Computed values

r2SCAN+SOC predicts that WMoRu in P4/nmm has a density of states within about 0.2 eV of the Fermi energy of 0.677 states/eV per atom.

r2SCAN gives K3VO4 in I-42m (+2% biaxial strain in the (001) plane, other dimensions held) a static relative permittivity of 6.9.

optB88-vdW gives Zn3Hg3Se2S4 in Cm (remark: doubtful: it includes the strain energy of another functional's geometry) a ΔH$_f$ of -0.48 eV atom⁻¹.

PBEsol+DMFT gives ZrTiPd in I4mm a largest lasting magnetic moment of any d shell in the paramagnetic regime of 0.166 μB, a max. instantaneous d moment of 1.647 μB and an effective mass enhancement of 1.107.